Calculated properties

Crystal, Symmetry, System, Theory, Formation energy per atom [eV per atom]
BaNi2TiO6, P1, -, r²SCAN+U, -2.15
Ru2P2S, "Pnnm, #58", -, r²SCAN+rVV10, -0.46
GeSiN2S, "C2, #5", -, r²SCAN+rVV10, -0.73
Zn3O2, "I-4m2, #119", -, r2SCAN, -1.28
Y4Sc5Zr2Rh9B16, "P-6m2, #187", -, r2SCAN, -0.87
niobium monoselenide (NbSe), "P2_1/m, #11", without spin polarization, r²SCAN+rVV10, -0.89
NaBeSb, "P6_3/mmc, #194", -, r2SCAN, -0.30
LaAl7V6O18, "R-3, #148", -, HSE06, -2.84
Zn2SnSb2Te, "R3m, #160", -, r²SCAN+rVV10, -0.18
Ca5CAs2, "C2/m, #12", -, r2SCAN, -0.84
LaNiInRuO6, "P-1, #2", -, r²SCAN+U, -2.06
Ba2AgAu6, "P2/m, #10", -, r2SCAN, -0.55
HfTa2W4, "R-3m, #166", -, r2SCAN, -0.03
Ga2Ge3N4, "P1, #1", -, r2SCAN, -0.29
SnGeC, "P-3, #147", -, r2SCAN, 0.06
NiAu4S3, "C2/c, #15", -, r2SCAN, -0.17
Ta3O4N, P3c1, -, r2SCAN, -2.41
PdHf2O5, "P-1, #2", -, r2SCAN, -2.92
CuFe2GeC2O4F12, "C2/c, #15", -, r²SCAN+rVV10, -2.16
GeSe3, Cc, -, r²SCAN+rVV10, -0.20
TcFeRuSi, F-43m, -, r2SCAN, -0.38
MgBe(SeO4)2, P-4, -, r2SCAN, -1.45
MnCoB, "Pmma, #51", -, r2SCAN, -0.38
ScHf2TiFe4Sn4, "Pm, #6", -, r2SCAN, -0.22